Calculated properties

CH2C(CH2)C(CH2)CH2 on the Ru/Si-terminated CsCl-type RuSi(110) surface
functional: RPBE//rev-vdW-DF2
remark: the same calculation in rev-vdW-DF2 missed its lab check
formation energy relative to CH4(g) and H2(g): 8.17 eV

amorphous In-Ga-Zn oxide (In:Ga:Zn = 2:1:2), In atom (bonded to 6 O; 3.84 Å from the defect) at an O vacancy holding one H (charge +1; as H on metal; the missing O was bonded to 3 In and 1 Ga; nearest metals Ga at 1.9 Å, In at 2.2 Å, In at 2.4 Å, In at 2.5 Å and Ga at 3.4 Å)
functional: DFT (r2SCAN)
remark: such values missed their lab check, which had only other elements; a learned potential made the glass
¹¹⁵In C_Q: 198 MHz
electric field gradient asymmetry parameter: 0.64

isolated neutral Ne–Ge atom pair, lowest electronic state found, classical scattering by the repulsive part of the potential, by centre-of-mass energy
functional: scalar-relativistic MP2
remark: not checked against measurements; less sure, as one determinant describes the pair poorly
σ_MT(E = 300 eV): 1.63 Å²
σ_MT(E = 1000 eV): 0.768 Å²
σ_MT(E = 3000 eV): 0.348 Å²

dissociation of adsorbed AlH2(Me-amd) into adsorbed AlH2 and adsorbed Me-amd on Ru(0001), Me-amd: N,N'-dimethylacetamidinate
functional: r2SCAN+rVV10//rev-vdW-DF2
remark: the same calculation in rev-vdW-DF2 missed its lab check
activation energy from the adsorbed reactant: 0.55 eV
saddle-point energy with respect to the gaseous reactant: -3.55 eV

SiO2 on (001) silicon, Si dangling bond (backed by three Si, a model of the Pb1 centre) near the interface, 0.6 Å into the Si from interface 2, total charge 0, reaction: Si• + H2 → Si-H + H
functional: HISS
remark: one path at one site in one model; the products have a lower arrangement; the same calculation in HSE06 missed its lab check
energy change from the isolated neutral dangling bond and gaseous H2 to the final state: 1.07 eV

AlN(10-10), with one F on each top Al and one H on each top N, etch step *AlF + *NH + HF(g) + HF(g) → *AlF-F + *NH-H + HF(g) (HF splitting its H-F bond over AlF and NH, with a second HF as the proton's relay), 0.93 nm² cell
functional: RPBE//r2SCAN+rVV10
remark: not checked against measurements
combined adsorption energy E_ads of both molecules in the pre-reaction complex (negative if favourable): -0.27 eV
relative energy of the separated products (separated reactants = 0): 1.89 eV
reaction energy ΔE at the most favourable site found (isolated reactants to isolated products): 1.51 eV
energy of the adsorbed products relative to the separated reactants: 1.68 eV

Pt(CH3)(CO) adsorbed on Pt(111)
functional: rev-vdW-DF2
remark: this method missed its lab check
ΔE_form (ref. Pt(s), CH4(g), H2O(g), H2(g)): 1.95 eV

InAl7N8 [Cm], Ir on Al's site, an ordered alloy, on the 4b site with 4 N neighbours at a mean 1.90 Å
functional: r2SCAN with HSE06 band edges
remark: spin-orbit coupling matters here, and is left out; less sure for a partly filled d or f shell; the host's gap may be too narrow
(+2/+1) level relative to the valence band maximum: 1.41 eV
(+2/+1) level's depth below the conduction band minimum: 3.12 eV
(+1/0) level relative to the valence band maximum: 2.22 eV
(+1/0) level's depth below the conduction band minimum: 2.31 eV
(0/−1) level relative to the valence band maximum: 3.18 eV
(0/−1) level's depth below the conduction band minimum: 1.35 eV

gaseous SiF3(OCH2CF3), name: trifluoro(2,2,2-trifluoroethoxy)silane
functional: binary-encounter-Bethe (BEB) theory on Hartree-Fock orbitals with an ωB97M-V threshold
remark: not checked against measurements
total electron ionization (EI) cross-section maximum: 11.8 Å²
position of the maximum in the electron ionisation cross-section: 118 eV

gaseous Ti(NH2), name: amidotitanium
functional: binary-encounter-Bethe (BEB) theory on Hartree-Fock orbitals with an ωB97M-V threshold
remark: not checked against measurements; Hartree-Fock's electronic state may differ from DFT's
Maxwellian-averaged ionization rate coefficient at an electron temperature of 2 eV: 1.7e-15 m³/s
Maxwellian-averaged ionization rate coefficient at an electron temperature of 3 eV: 6.8e-15 m³/s
Maxwellian-averaged ionization rate coefficient at an electron temperature of 5 eV: 2.4e-14 m³/s
Maxwellian-averaged ionization rate coefficient at an electron temperature of 10 eV: 7.9e-14 m³/s

the gas-phase dissociative ionization e⁻ + SbHCl → SbH + Cl⁺ + 2 e⁻
functional: B2GP-PLYP-D3(BJ)//ωB97X-D3(BJ)
remark: not checked against measurements
thermochemical onset at 0 K: 15.98 eV

diamond-cubic germanium [Fd-3m], complex formed by a F interstitial defect and a substitutional Sn atom, at the measured lattice, charge -1, atom: F with 1 Sn at 2.33 Å and 9 Ge at 2.47 to 2.94 Å, part of the defect
functional: PBEsol ΔSCF on r2SCAN geometries
remark: such values missed their lab check, which had only other elements; one k-point can split like atoms by about 0.3 eV
F 1s XPS chemical shift vs. interstitial F (q = -1): 0.15 eV

β-Ga2O3 (C2/m) with 8.33% B occupancy of the Ga sublattice (N_B = 3.2×10²¹ cm⁻³), periodic array of neutral dopants, site beside 4 O, at the undoped r2SCAN lattice, no spin-orbit coupling
functional: LAK on r2SCAN geometries
remark: not checked against measurements
doping shift ΔE_v of the lowest-energy component of the split VB edge: -0.084 eV
spectral weight w of the lowest-lying state split from the VB edge: 7 %
doping-induced shift of the second-lowest VBM-derived level: -0.026 eV
share of the valence-band-edge spectral weight in the second-lowest split level: 78 %

hafnium zirconate [Pc], Cu-on-Hf substitution, net spin 3 μB at charge +2 and 4 μB at charge +1, in a metastable form at charge +1
functional: hybrid DFT (HSE06)
remark: the same atoms are lower as another defect; one charge is never the lowest (negative U); the host also self-traps holes; such barriers missed their lab check, and real ones can be far lower
classical hole-capture energy barrier from the crossing of the configuration-coordinate curves, initial charge +1: 0.01 eV
Marcus barrier for hole capture in charge state +1: 0.01 eV

diamond (carbon), complex formed by a H interstitial defect and a vacancy, charge -1, spin 1, about C3v symmetry, nucleus: C with 4 C at 1.54 to 1.55 Å, 2.44 Å from the atom with the most spin, mean of 6 alike
functional: PBEsol on HSE06 geometries
¹³C Fermi contact term a: 13.7 MHz
axial component b of the carbon-13 hyperfine tensor (A∥ = a + 2b): 1.98 MHz
N↑ − N↓ in the atom's Voronoi cell: 0.031 electrons

a free-standing (101) film of 8 cation layers cut from polar orthorhombic (Pca21) HfO2, polar axis c, with 1 × (O²⁻ added on the positive face and O²⁻ taken off on the negative face) per 36 Å² cell
functional: r2SCAN+rVV10
remark: not checked against measurements
E_rel of the parent crystal (reference: bulk monoclinic P21/c): 44.8 meV per cation
vacuum level offset ΔE_vac (positive polar face minus negative polar face): 1.32 eV
change in ionization potential relative to the bare film (from the bulk VBM, averaged over both surfaces): -0.66 eV

the gas-phase dissociation HNO3⁻ (much stretched) → NO3 + H⁻, parent molecule: nitric acid
functional: ωB97M-V//ωB97X-D3(BJ)
remark: not checked against measurements
dissociation energy at 0 K: 4.47 eV

gaseous CF2BrI, name: bromodifluoroiodomethane
functional: PBE0-D3(BJ)//ωB97X-D3(BJ)
IP_vert: 9.90 eV
adiabatic ionization energy (AIE): 9.73 eV

SiH3(NEt2) adsorbed on bare Co(0001), coverage 1.19 per nm², intact
functional: vdW-DF2
remark: the same calculation in r2SCAN+rVV10 missed its lab check; partly dissociated, with a bond stretched by over 18%; at best metastable, as a reacted form is lower in r2SCAN+rVV10
adsorption energy (negative if bound): -0.79 eV

amorphous InGaZnO4 with a low mass density of 5.24 g cm⁻³, In atom (neighbours O at 2.11, 2.12, 2.14, 2.17 and 2.18 Å; nearest metal Zn at 3.02 Å; 3.35 Å from the defect) at interstitial H (charge 0; as H on metal; nearest metals Zn at 1.7 Å, Zn at 2.3 Å, Zn at 2.9 Å, Ga at 3.1 Å and In at 3.4 Å)
functional: LAK on r2SCAN geometries
remark: a learned potential made the glass; the isotropic part lacks core polarization; this form is never the stable one in HSE06
Fermi contact term for ¹¹⁵In: -33.3 MHz
smallest-magnitude eigenvalue of the In-115 hyperfine matrix: -32.5 MHz
¹¹⁵In A-tensor principal value (middle by absolute value): -32.7 MHz
¹¹⁵In hyperfine coupling tensor principal component (largest in magnitude): -34.6 MHz

dissociative electron ionisation of an isolated GaClBr2 molecule giving neutral GaBr2, Cl⁺ and 2 outgoing electrons
functional: PBE0-D3(BJ)//ωB97X-D3(BJ)
remark: not checked against measurements
thermochemical onset at 0 K: 16.95 eV

aluminium oxide [R-3c], (11-20) face, corundum-type structure, 16.6 Å slab, relaxed in the 1×1 cell, cut between atomic planes 0.54 Å apart, with O outermost on both sides, for the outermost O atom
functional: DFT (r2SCAN)
outward relaxation relative to the bulk-terminated position: 0.00 Å
in-plane shift Δr_∥ from the bulk lattice site: 0.00 Å
q_Bader: -1.62 e
d_min(O-Al): 1.725 Å

the gas-phase reaction YCl3(py) → YCl3 + pyridine, py: pyridine
functional: r2SCAN-D4//PBE0-D3(BJ)
remark: not checked against measurements
bond dissociation enthalpy (BDE) at 298 K: 155.0 kJ/mol

W(110) (clean surface), Mo atom (bonded to 6 C) of intact adsorbed Mo(CO)6, coverage 0.88 per nm²
functional: RPBE ΔSCF on r2SCAN+rVV10 geometries
remark: its lab check passed, but had no case like this; its calibration, in a metal, may not carry over; at best metastable, as a reacted form is lower; less sure for a transition metal in a compound
Mo 3d5/2 XPS peak position on a Fermi-referenced binding-energy scale calibrated with one measured line: 227.90 eV